First-principles data

- near-interface Ge dangling-bond defect backed by one Ge and two Si at SiO2 on relaxed Si0.25Ge0.75(001), 0.9 Å into the Si0.25Ge0.75 from interface 1, total charge 0, reaction: Ge• + H2O → Ge-OH + H: HSE06 (remark: one path at one site in one model; the released atom ends up bonded, not free; not checked against measurements) energy of the initial state relative to the neutral dangling bond alone and H2O in the gas -0.01 eV, energy of the transition state relative to the neutral dangling bond alone and H2O in the gas 1.09 eV